lanthanum zinc oxide (La2ZnO4) [#12], positive charge carriers (holes) by r2SCAN+SOC => Seebeck coefficient at 600 K and a carrier concentration of 1e+18 cm⁻³ 798 uV/K, Seebeck coefficient at 600 K and a carrier concentration of 1e+19 cm⁻³ 600 uV/K, Seebeck coefficient at 600 K and a carrier concentration of 1e+20 cm⁻³ 402 uV/K, Seebeck coefficient at 600 K and a carrier concentration of 1e+21 cm⁻³ 207 uV/K
silver copper indium telluride (AgCuIn2Te4) [#82], positive charge carriers (holes) by r2SCAN+SOC (remark: The undoped crystal's own electrons and holes change the coefficient by 10 μV/K or more up to 10¹⁸ per cm³ at 600 K and up to 10¹⁹ at 900 K, and the second set's often at heavier doping and lower temperature too. Those values, of which some even have their sign reversed, hang on the gap, and on giving electrons and holes the same relaxation time. r2SCAN usually makes a gap too narrow. HSE06 gives these bands a gap of 0.75 eV) => Seebeck coefficient at 600 K and a carrier concentration of 1e+18 cm⁻³ 124 uV/K, Seebeck coefficient at 600 K and a carrier concentration of 1e+19 cm⁻³ 343 uV/K, Seebeck coefficient at 600 K and a carrier concentration of 1e+20 cm⁻³ 173 uV/K, Seebeck coefficient at 600 K and a carrier concentration of 1e+21 cm⁻³ 66 uV/K